{"compound": "CsRbSr2Bi2", "space_group": "P4mm", "method": "PBEsol", "elastic constant C13 [GPa]": 11.09, "elastic constant C33 [GPa]": 24.86, "elastic constant C44 [GPa]": 4.51, "Poisson's ratio (Hill average)": 0.296, "longitudinal speed of sound in a polycrystal [km/s]": 2.266, "transverse speed of sound in a polycrystal [km/s]": 1.220}
{"compound": "ordered GeZr0.5Ti0.5O4", "space_group": "#44", "method": "optPBE-vdW", "calculated band gap [eV]": 1.70}
{"compound": "NaLi2As", "space_group": "R3m", "method": "HSE06", "formation energy [eV/atom]": -0.65}
{"compound": "CdSiBi2", "space_group": "#122", "system": "uniaxial [100] strain of +1%", "method": "sX-LDA", "calculated band gap [eV]": 0.00}
{"compound": "Pd3PtAg2S6", "space_group": "#164", "method": "MACE-MPA-0 (machine-learned potential)", "formation energy [eV/atom]": -0.26}
{"compound": "ordered Cd0.5Hg0.25Zn0.25S", "space_group": "#156", "method": "PBEsol", "volume [Å³/atom]": 23.4}
{"compound": "ordered Hf0.5Ti0.5WSi2", "space_group": "#6", "method": "r2SCAN", "remark": "doubtful", "phonon-limited resistivity at 300 K [μΩ cm]": 67.2}
{"compound": "Na4ZnSb2", "space_group": "#166", "method": "HSE06", "formation energy [eV/atom]": -0.43}
{"compound": "Li2AgF3", "space_group": "#71", "method": "PBEsol", "mean electron effective mass [m_e]": 0.68}
{"compound": "LaAgNiZn", "space_group": "R3m", "method": "r2SCAN", "remark": "without LO-TO splitting", "highest zone-center phonon frequency [cm-1]": 194}
{"compound": "Sr3Ag2Mg2P4", "space_group": "#164", "system": "under biaxial strain of +1% in the (10-10) plane", "method": "PET-OMAD-S (machine-learned potential)", "volume [Å³/atom]": 23.0}
{"compound": "InGaAlAs3", "space_group": "#8", "method": "PET-OMAD-S (machine-learned potential)", "remark": "without LO-TO splitting", "highest zone-center phonon frequency [cm-1]": 340}
{"compound": "B2 CoGa", "space_group": "#221", "system": "under biaxial strain of +3% in the (111) plane", "method": "PBEsol", "calculated band gap [eV]": 0.00}
{"compound": "ordered In0.5Al0.25Ga0.25S0.25Se0.75", "space_group": "#8", "method": "LDA", "remark": "doubtful: it includes the strain energy of another functional's geometry", "energy of mixing from In2Ga2SSe3 and In2Al2SSe3 in the Cm structure [meV/atom]": -6.256}
{"compound": "Ba2ZnIn", "space_group": "#225", "method": "HSE06", "remark": "without LO-TO splitting", "highest zone-center phonon frequency [cm-1]": 93}
{"compound": "SrCaAl", "space_group": "#129", "method": "r2SCAN", "volume [Å³/atom]": 36.0}
{"compound": "HfFeIrAl", "space_group": "F-43m", "system": "on the lattice of HfFeIrIn", "method": "PBEsol", "largest spin moment on one atom [μB]": 0.000}
{"compound": "Ta8MnMo", "space_group": "#2", "system": "at 2.5 GPa", "method": "MACE-MPA-0 (machine-learned potential)", "remark": "without LO-TO splitting", "highest zone-center phonon frequency [cm-1]": 235}
{"compound": "Ag3C3N3Te2S", "space_group": "#8", "method": "LDA", "mean electron effective mass [m_e]": 0.33}
{"compound": "InNH2", "space_group": "#160", "method": "PBEsol on HSE06 bands+SOC", "electron mobility at 300 K (along c) [cm²/(V s)]": 121.9}
{"compound": "In2Al4Se3S3", "space_group": "Cm", "method": "rVV10", "bulk modulus [GPa]": 27}
{"compound": "ordered W0.375Mo0.625", "space_group": "#123", "system": "at the lattice parameters of W3Cr5", "method": "MACE-MPA-0 (machine-learned potential)", "remark": "without LO-TO splitting", "highest zone-center phonon frequency [cm-1]": 341}
{"compound": "BaMg2O3", "space_group": "Immm", "method": "PBEsol", "volume [Å³/atom]": 13.1}
{"compound": "Hf3SSe2Te3", "space_group": "#156", "system": "under biaxial strain of -3% in the (0001) plane", "method": "r²SCAN+D3(BJ)", "remark": "doubtful", "energy relative to the unstrained cell [meV/atom]": 17.65}